Q: What does HISS give for Sc₃GeTe₂(010) surface (Fddd) (8.5 Å film)?
A: The work function is 3.39 eV.

Q: What does vdW-DF3-opt1 give for Ca₄Sr₃Ba₂(100) surface (C2/m) (8.3 Å film)?
A: The work function is 2.69 eV.

Task: estimate the LDA result for InPd₂BaGe(100) surface (P4/nmm) (6.7 Å film).
Answer: work function 3.29 eV

Q: What does r2SCAN give for CrTa₅(010) surface (Cmmm) (13.6 Å film)?
A: The work function is 4.82 eV.

Task: estimate the PBEsol result for Ta₄ZrC₅(001) surface (I4/mmm) (11.2 Å film).
Answer: work function 3.65 eV
When Ta0.8Zr0.2C (alloy) is measured, the work function is 4.01 eV (polycrystal, 1800 K, effective work function for A = 120 A/cm2/K2, vacuum hot-pressed, thermionic emission).

Q: What does HSE06 give for the (11-20) surface of Mg4Pt2GaGe (P-6m2) (4.4 Å film)?
A: The work function is 3.81 eV.

Q: What does PBEsol give for the (100) surface of Fe8Pt (I4/mmm) (12.8 Å film)?
A: The work function is 4.05 eV.

Task: estimate the optB88-vdW result for GaAg₂Sr₂(100) surface (C2/c) (10.0 Å film).
Answer: work function 1.69 eV

Task: estimate the r2SCAN+D3(BJ)-ATM+SOC result for AlZnY₂(110) surface (Fm3̄m) (5.0 Å film).
Answer: work function 3.37 eV

Task: estimate the r2SCAN result for a (100) thin film of Ir₂Ti₂Y (about 8 Å thick (on the ordered crystal's own axes), with Pt for the outermost Ir) (remark: doubtful).
Answer: work function 3.76 eV

Q: What does BLYP give for Sn₄ZnCo₂(101̄1) surface (R3̄m) (10.8 Å film)?
A: The work function is 3.86 eV.

Task: estimate the HSE06 result for a (100) thin film of Rh₂BaGeP (about 8 Å thick, with Ru for the outermost Rh).
Answer: work function 4.09 eV

Task: estimate the LDA result for an ultrathin sheet of RhAg₂Cl₆ (R3̄) (2 layers) (remark: doubtful).
Answer: work function 6.85 eV

Task: estimate the r2SCAN result for Ru₂Y₄Mg₃(110) surface (P2/m) (13.6 Å film).
Answer: work function 3.16 eV

Task: estimate the PBEsol result for BiSc₂Se(112̄0) surface (R3m) (3.9 Å film).
Answer: work function 4.04 eV

Task: estimate the HSE06 result for Sn₂InPd₂RhY₃(010) surface (Amm2) (19.9 Å film).
Answer: work function 3.37 eV

Task: estimate the LDA result for Ga₂Cu₄Au₅(100) surface (C2/m) (4.3 Å film).
Answer: work function 4.81 eV

Task: estimate the BEEF-vdW result for the (10-10) surface of LiTiTe2 (P-3m1) (10.1 Å film).
Answer: work function 4.76 eV

Q: What does PBEsol give for the (010) surface of Ti3Ru (Immm) (6.7 Å film)?
A: The work function is 4.51 eV.

Task: estimate the HSE06 result for Ga₂Ba₃(110) surface (C2/c) (12.3 Å film).
Answer: work function 2.25 eV

Task: estimate the GAM result for Al₂Zn₂Au₅(010) surface (C2/m) (6.5 Å film).
Answer: work function 4.46 eV

Q: What does PBEsol give for InAu₂Pd(100) surface (I4̄m2) (6.2 Å film)?
A: The work function is 4.71 eV.

Task: estimate the r2SCAN result for NiYGe₃(100) surface (Cmmm) (4.0 Å film).
Answer: work function 4.41 eV

Task: estimate the HSE06 result for ZnPd₂Ba₆(112̄0) surface (P3̄1m) (15.7 Å film).
Answer: work function 2.25 eV

Q: What does r2SCAN give for NiCoMn₂(100) surface (I4̄m2) (3.5 Å film)?
A: The work function is 3.69 eV.

Q: What does r2SCAN+SOC give for InPd₂Y₂(100) surface (P4/mbm) (11.5 Å film)?
A: The work function is 3.22 eV.

Task: estimate the r2SCAN result for a (112̄0) thin film of Al₅NiCo₂Ru₂ (about 8 Å thick (on the ordered crystal's own axes)).
Answer: work function 4.83 eV

Task: estimate the vdW-DF-cx result for Pt₂Ta(110) surface (Immm) (11.4 Å film).
Answer: work function 4.69 eV

Q: What does r2SCAN+D3(BJ) give for InZnRhSr(112̄0) surface (R3m) (6.6 Å film)?
A: The work function is 3.37 eV.

Q: What does TASK give for the (101) surface of Ti2TaMn3 (P4/mmm) (11.3 Å film) (remark: doubtful)?
A: The work function is 3.26 eV.

Q: What does r2SCAN give for Ga₂CaSr₂Ge₂(010) surface (Immm) (11.6 Å film)?
A: The work function is 3.46 eV.

Q: What does r2SCAN give for a (100) film of MnAu3 (about 8 Å thick, with Ag for the outermost Au)?
A: The work function is 4.31 eV.